Task: estimate the r2SCAN ΔSCF on r2SCAN+rVV10 geometries result for a surface O atom (bonded to H and Hf, and to Al of the adsorbate; 0.1 Å above the adsorbate-free surface's top heavy atom) beside the adsorbed product of the step O-H* + AlMe3 → O-AlMe2* + CH4 on hydroxylated monoclinic HfO2(-111), with 2.3 terminal OH and 2.3 bridging OH per nm² (coverage 0.76 per nm²) (remark: its lab check passed, but had no case like this; the product may have lower forms).
Answer: O 1s BE (vs. E_vac of the adsorbate-free surface, one-point calibration to experiment) 537.28 eV, O 1s binding energy shift relative to the substrate peak 2.08 eV, O 1s core-level shift excluding final-state screening, relative to the same line of the substrate 0.73 eV and O 1s XPS shift due to final-state effects, measured from the substrate's own peak 1.35 eV

Task: estimate the PW6B95-D3(BJ)//ωB97X-D3(BJ) result for the gas-phase protolysis RhF6 + CH3C(O)OH → Rh(CH3C(O)O)F5 + HF (remark: the same calculation in ωB97M-V missed its lab check on activation energies).
Answer: ΔH‡ for the quartet channel at T = 298 K referenced to the isolated reactants -12.7 kJ mol⁻¹

Task: estimate the r2SCAN result for a Se atom occupying an O lattice site (SeO) in bixbyite In2O3 (net spin 1 μB at charge +3 and 0 μB at charge +2, in a metastable form at charge +2) (remark: it has rearranged away from the named sites; one charge is never the lowest (negative U)).
Answer: ΔQ in the one-dimensional configuration coordinate diagram (+3/+2) 5.70 amu^½ Å and largest atomic displacement between the +3 and +2 charge states 0.35 Å

Q: What does DD-PBE0 on HSE06 geometries give for an Os atom occupying a Zr lattice site (OsZr) in monoclinic ZrO2 (charge +3, spin 1/2, about C1 symmetry, nucleus: O with 1 Os at 1.94 Å and 3 Zr at 2.25 to 2.41 Å, 1.94 Å from the atom with the most spin)?
A: The isotropic hyperfine interaction with the oxygen-17 nucleus is -3.18 MHz, the A_dip(¹⁷O) (A∥ = A_iso + 2A_dip) is -10.2 MHz, the ¹⁷O quadrupole coupling constant is -6.27 MHz and the net spin within the atom's Voronoi cell is 0.050 electrons.

Q: What does HSE06 give for a Sr atom occupying an Al lattice site (SrAl) in 2H-AlN (charge 0, spin 1/2, about Cs symmetry, nucleus: Al with 4 N at 1.85 to 1.90 Å, 1.9 Å from the atom with the most spin, mean of 2 alike) (remark: the sign means little, as η is near 1)?
A: The ²⁷Al nuclear quadrupole coupling constant (NQCC) is 6.18 MHz and the asymmetry parameter η is 0.95.

Q: What does PBEsol on r2SCAN geometries give for vacancy-assisted diffusion of substitutional Cd on N sites in tetragonal TiAlN2 (space group I41/amd) (an ordered alloy) (remark: the same calculation in r2SCAN missed its lab check; diffusion in real samples may be far faster)?
A: The activation energy for diffusion including the vacancy formation energy relative to N2 is 6.14 eV.

Q: What does r2SCAN+rVV10 give for chlorotrimethylsilane on the clean Au(111) surface (coverage 0.86 per nm², intact) (remark: this method missed its lab check; the real surface's reconstruction is left out)?
A: The energy of adsorption, negative when adsorption is favorable is -0.59 eV.

Task: estimate the BEEF-vdW on rescaled rev-vdW-DF2 geometries result for subsurface C migration toward the (0001) surface of Ti (1.9 C atoms/nm², from its most stable site 2.15 to 4.3 Å deep to that up to 2.15 Å deep) (remark: the same calculation in rev-vdW-DF2 missed its lab check; magnetic, but relaxed without spin; a whole plane shifted sideways, so it may depend on the slab's size).
Answer: overall ΔE‡ (no ZPE correction) 1.69 eV

Task: estimate the RPBE//r2SCAN+rVV10 result for the reaction O-AlEt2* + H2 → O-AlHEt* + C2H6 (co-reactant's ligand exchange; following O-H* + AlEt3 → O-AlEt2* + C2H6; the grafted Al is bonded to one O and one OH of the surface) on α-cristobalite SiO2(101) with a single-silanol density of 4.9 nm⁻² (1.63 nm² cell) (remark: r2SCAN+rVV10 missed its lab check on barriers; includes a rearrangement after desorption).
Answer: overall barrier Eb (biggest climb from any state to a downstream state, up to and including desorption) 1.43 eV

Q: What does r2SCAN+rVV10 on r2SCAN geometries give for an additional molybdenum atom in the amorphous Na2Si2O5 matrix (charge +1, Fermi level at mid-gap, mean over cells' lowest sites) (remark: not checked against measurements; a learned potential made the glass)?
A: The insertion energy relative to bulk Mo is 2.72 eV and the solution energy relative to a free molybdenum atom is -3.27 eV.

Task: estimate the r2SCAN result for cleavage along a (100) plane doped with Ga at Mo sites in cubic Mo (space group Im-3m) (2.52 Ga per nm² or 1 per 4 primitive cells of the plane, neutral cell, cut between atomic planes 1.58 Å apart, with Ga in the crystal before cleaving) (remark: r2SCAN probably overstates the clean faces' magnetism).
Answer: Bader charge on Ga -0.22 e, shortest Ga-Mo interatomic distance 2.757 Å and sheet-normal dilatation -0.01 Å

Q: What does r2SCAN+rVV10 give for In at the coincidence interface of Cu(111) with two sheets of graphene (substituting on the most open Cu site, one solute atom per 0.66 nm², matched at 12:13 surface cells, rotated by 16.1°, graphene strained by -1.5% and -1.5%) (remark: not checked against measurements; an idealized interface, with no sites tried inside the graphene)?
A: The solute segregation energy, referenced to a substitutional site in bulk Cu (negative values favour segregation) is -0.96 eV.

Q: What does r2SCAN + transition-state theory with a kT/h prefactor give for a silicon dangling bond back-bonded to three silicon atoms near the interface of HfO2 with Si(001) (0.7 Å into the Si from interface 2, the lower (001) face of Si against HfO2, total charge -1, reaction: Si-H + H in a bond of the channel → bare Si + H2) (remark: one path at one site in one model; only one step of a longer route, starting from an intermediate; the products have a lower arrangement; the same calculation in HSE06 missed its lab check)?
A: The log10(k_rev/s⁻¹) with zero-point energy correction at 125 °C is 3.5 and the log10(k_rev/s⁻¹) with zero-point energy correction at 400 °C is 7.6.

Task: estimate the binary-encounter-Bethe (BEB) theory on G0W0 levels//ωB97X-D3(BJ) result for gaseous YCl2(NHMe) (name: dichloro(methylamido)yttrium) (remark: not checked against measurements).
Answer: electron-impact ionisation rate coefficient for Maxwellian electrons at kT = 2 eV 4.9e-16 m³/s, electron-impact ionisation rate coefficient for Maxwellian electrons at kT = 3 eV 4.1e-15 m³/s, electron-impact ionisation rate coefficient for Maxwellian electrons at kT = 5 eV 2.6e-14 m³/s and electron-impact ionisation rate coefficient for Maxwellian electrons at kT = 10 eV 1.3e-13 m³/s

Task: estimate the HISS result for near-interface oxygen vacancy in a-ZrO2/a-Al2O3 (5.4 Å into the amorphous ZrO2 from interface 1, total charge 0, reaction: the O vacancy + H2 → 2 H on its cations) (remark: one path at one site in one model; the start was held apart, and is no minimum; the H2 is bound to the site; not checked against measurements).
Answer: energy of reaction (final minus initial state) -1.76 eV

Task: estimate the rev-vdW-DF2 result for an ordered monolayer of the aminosilane C15H33NSi (O-H* + R-SiMe2(NMe2) → O-SiMe2R* + HNMe2, R = undec-10-enyl) on β-Si3N4(0001) terminated with 6.0 OH nm⁻² and 6.0 NH nm⁻² (2 molecules per nm², 1 per cell) (remark: this kind of calculation missed its lab check; such changes were mostly too negative).
Answer: work function shift ΔΦ on coating (vacuum-level step, excluding band bending) -0.99 eV

Q: What does PBEsol give for the band of the torsion of CH3 bonded to C (mixed with the skeletal bend at N bonded to two C and Hf; skeletal bend at Hf bonded to three N and O; one mode per cell) at the reacting site after the step O-H* + Hf(NEtMe)4 → O-Hf(NEtMe)3* + HNEtMe on dimerized Ge(100)-(2×1) slab with one Ge–OH and one Ge–H bond per dimer (all Ge–OH on the same side of the row) (1.3 nm² cell) (remark: the product may have lower forms)?
A: The wave number (harmonic) is 302 cm^-1.

Q: What does RPBE//rev-vdW-DF2 give for SiH2Cl(ads) on NiSi2(111) (Si-term., 5.2 CH2CHCH2/nm² preadsorbed) (1.15 nm² cell) (remark: the same calculation in rev-vdW-DF2 missed its lab check on clean surfaces; the surface itself rearranges; the layer has a lower arrangement that the search missed; the search may have missed a lower arrangement of the layer)?
A: The formation energy (gas-phase references: SiH4, HCl, H2) is 0.09 eV and the change in adsorption energy relative to the clean surface (positive = weaker binding) is 1.05 eV.

Task: estimate the r2SCAN result for an ordered alloy with Sb on 1 of 16 Cu sites in Cu (space group Fm-3m) (neutral Cu15Sb cell of symmetry Im-3m, in tension along [110], other stresses relaxed).
Answer: transverse strain ε⊥ orthogonal to [001] and the load under an applied tensile strain of 1% 0.2 %, transverse strain ε⊥ orthogonal to [001] and the load under an applied tensile strain of 2.5% 0.5 %, transverse strain ε⊥ orthogonal to [001] and the load under an applied tensile strain of 5% 1.0 %, transverse strain ε⊥ orthogonal to [001] and the load under an applied tensile strain of 6.2% 1.4 %, transverse strain ε⊥ orthogonal to [001] and the load under an applied tensile strain of 7.5% 1.7 % and transverse strain ε⊥ orthogonal to [001] and the load under an applied tensile strain of 8.1% 2.0 %

Q: What does r2SCAN+rVV10 give for the reaction O-H* + TiI4 → O-TiI3* + HI (first ligand exchange) on hydroxylated anatase TiO2(001), with 4.7 terminal OH per nm² (1.28 nm² cell) (remark: the saddle may be that of another motion)?
A: The zero-point vibrational energy correction to Ea, relative to an intermediate is -0.12 eV and the zero-point vibrational energy (ZPVE) correction to the TS energy, relative to the separated reactants is -0.02 eV.

Task: estimate the r2SCAN result for V_O with 2 added H near the a-HfO2/a-SiO2 interface (2.7 Å into the amorphous HfO2 from interface 1) (remark: one site in one model; not checked against measurements).
Answer: interstitial-H binding energy (positive if bound) relative to 2 separate H_i 3.8 Å into amorphous HfO2, Fermi energy at the a-HfO2 CBM 0.27 eV

Q: What does PBEsol on rescaled r2SCAN geometries give for a free-standing 0.74 nm diameter [0001] nanowire of Re (space group P63/mmc) (13 atoms per repeat)?
A: The Fermi-level DOS per atom is 1.03 states/(eV atom).

Task: estimate the HSE06 on r2SCAN geometries result for an O atom (bonded to 3 Zn; 3.96 Å from the defect) at interstitial H (charge -1; as a hydroxyl; nearest metals Ga at 2.4 Å, Zn at 2.5 Å, Zn at 2.5 Å, Zn at 2.7 Å and Zn at 2.7 Å) in amorphous GaZnO_x (Ga/Zn = 1/2) (remark: such values missed their lab check; a learned potential made the glass; metals trap two of the electrons, and in HSE06 such forms are almost never as stable as charge +1; includes a lasting rearrangement of the glass).
Answer: ¹⁷O quadrupolar coupling constant C_Q 4.81 MHz

Q: What does HSE06 give for V_Si near the interface of SiO2 on the polar faces of 4H-SiC, model 4 (6.4 Å into the 4H-SiC from interface 2, the C face, (000-1), of 4H-SiC against SiO2, at a site bonded to 4 C) (remark: one site in one model; the defect moves or rebonds away from this site; a broken-symmetry spin state)?
A: The integrated spin density in charge state 0 is 0.00 Bohr magnetons, the closest C–C distance across the vacancy at charge 0 is 1.56 Å and the largest Hirshfeld-projected spin on any one atom, an C atom, charge state 0 is -0.47 Bohr magnetons.